Calculated properties

| Formula | Symmetry | Method | Remark | Result |
|---|---|---|---|---|
| orthorhombic TaNbSb2O10 | No. 38 | SevenNet-0 (machine-learned potential) | - | V/N 17.5 Å3/atom |
| trigonal HfP2O6F2 | No. 164 | rVV10 | without LO-TO splitting | top zone-centre optical mode 1108 1/cm |